Simulation summary

r2SCAN+rVV10 predicts that 75 cat% Zr-doped t-HfO2 (P42/nmc) with dopants filling, one after another, neighboring cation layers normal to the polar-phase a axis (Zr24Hf8O64 supercell, zero stress) has a mean Born effective charge of Zr of 5.43 e, a mean Born effective charge of Hf of 5.34 e and a mean Born effective charge of O of -2.70 e.

r2SCAN+rVV10 predicts that tetragonal P42/nmc ZrO2 (coherent with the (111) plane of the polar phase at 0% biaxial strain, in its own most stable orientation) has a mean Born effective charge of Zr of 5.45 e and a mean Born effective charge of O of -2.72 e.

r2SCAN+rVV10 predicts that polar orthorhombic (Pca21) ZrO2 with uncompensated vacancies on 3.12% of the O sites ((001) film at -2% biaxial strain, Zr32O62 cell) has a mean Born effective charge of Zr of 5.30 e and a mean Born effective charge of O of -2.73 e.

r2SCAN+rVV10 gives monoclinic P21/c ZrO2 with 3.12% anion-site N doping and 1.56% of O sites vacant for charge compensation (coherent with the polar phase's (001) plane at 0% biaxial strain, in its own energetically preferred orientation, Zr32O61N2 simulation cell) a mean Born effective charge of Zr of 5.27 e, a mean Born effective charge of N of -3.22 e and a mean Born effective charge of O of -2.66 e.